{"compound": "Ag2PdSn", "space_group": "P3m1, no. 156", "method": "PET-OMat-S (machine-learned potential)", "C44 [GPa]": 19.48, "polycrystalline Poisson's ratio ν (Hill average)": 0.412, "longitudinal wave speed cL in a polycrystal [km s⁻¹]": 3.182, "S-wave velocity of the polycrystalline material [km s⁻¹]": 1.230, "Debye temperature from elastic wave velocities [K]": 155.1}
{"compound": "AlB3N4", "space_group": "Imm2, no. 44", "system": "at 2 GPa", "method": "PBE+D3(BJ)", "longest Al bond length in the first coordination shell [Å]": 1.692, "dilatation ΔV/V [%]": -5.490}
{"compound": "rock-salt AgCl", "space_group": "Fm-3m, no. 225", "system": "+0.8% uniaxial strain along [001]", "measured": "unstrained AgCl (halite type, Fm-3m): density 5.55 g/cm³ (X-ray density)", "method": "GGA-PBE", "ρ [g/cm³]": 5.396, "avg. NN distance rNN [Å]": 2.794, "minimum first-shell distance around Ag [Å]": 2.794, "longest Ag bond length in the first coordination shell [Å]": 2.825, "strain averaged over the two transverse directions [%]": -0.320}
{"compound": "TaSTe", "space_group": "P-6m2, no. 187", "method": "PBE+D3(BJ)", "atomic volume [A^3/atom]": 21.4}
{"compound": "HfTiSe4", "space_group": "Cmmm, no. 65", "system": "+4.5% uniaxial strain along [100]", "method": "vdW-DF-cx", "D(E) averaged from about 0.2 eV below to about 0.2 eV above EF [states/eV per atom]": 0.136, "strain-induced change in total energy [meV per atom]": 19.96, "stress along the uniaxial loading direction (positive for tension) [GPa]": 5.762}
{"compound": "WMoN2", "space_group": "P3m1, no. 156", "method": "GGA-PBE", "cell length a [Å]": 2.939, "length of lattice vector c [Å]": 6.356, "ρ [g/cm³]": 10.75, "avg. NN distance rNN [Å]": 1.994, "minimum first-shell distance around W [Å]": 1.986, "longest W bond length in the first coordination shell [Å]": 2.079}
{"compound": "tetragonal PtS", "system": "-2% biaxial strain in the (001) plane", "measured": "unstrained PtS (tetragonal, B17, P42/mmc): optical gap 0.8 eV (polycrystal)", "method": "GW (G0W0 from PBE)", "calculated Eg^dir [eV]": 0.952}
{"compound": "Sn3Si3C4Ge2", "space_group": "P3m1, no. 156", "method": "GGA-PBE", "D(E) averaged from about 0.4 eV below to about 0.4 eV above EF [states/eV per atom]": 0.141}